Computed values

Calculations on chalcopyrite BeSnP₂ with DFT (PBEsol) yield an incompressibility of 78 GPa.

Calculations on ordered BiSeI₀.₂₅Br₀.₇₅ (Cm, no. 8) with rVV10 yield an incompressibility of 23 GPa.

With r²SCAN+rVV10, we obtain for SnCdSeTe (Pmn2₁, no. 31) an incompressibility of 48 GPa.

With DFT (PBEsol), we obtain for RbKAuSb (P2₁/m, no. 11) an incompressibility of 18 GPa.

Calculations on ZrAl2Si2 (P-3m1) with DFT (PBEsol) yield an incompressibility of 103 GPa.

Calculations on ordered Cu₂ZrSe₁.₅S₁.₅ (Cm, no. 8) with DFT (PBEsol) yield an incompressibility of 55 GPa.

With hybrid DFT (HSE06), we obtain for La2AsSb (P4/mmm) an incompressibility of 62 GPa.

Calculations on Nb₃CoMo₄ (P4/mmm, no. 123) with MACE-MPA-0 (machine-learned potential) yield an incompressibility of 241 GPa.

Calculations on Cu₂Au₂SnPbO₄ (C2, no. 5) with DFT (r2SCAN) yield an incompressibility of 64 GPa.

Calculations on YPd₃P (I4mm, no. 107) with PET-OMAD-S (machine-learned potential) yield an incompressibility of 143 GPa.

With DFT (r2SCAN), we obtain for GeSi₅C₆ (C222, no. 21) an incompressibility of 221 GPa.

Calculations on VTa₃CN₃ (P3m1, no. 156) with DFT (PBEsol) yield an incompressibility of 339 GPa.

Calculations on ZrTaNb2N4 (P4mm) with DFT (PBEsol) yield an incompressibility of 319 GPa.

With MACE-MPA-0 (machine-learned potential), we obtain for Ag₂PS₃ (Imm2, no. 44) an incompressibility of 52 GPa.

With MACE-MPA-0 (machine-learned potential), we obtain for CrFe2ZnN (P4/mmm) an incompressibility of 145 GPa.

With rVV10, we obtain for HfSn₂Se₆ (C2/m, no. 12) an incompressibility of 35 GPa.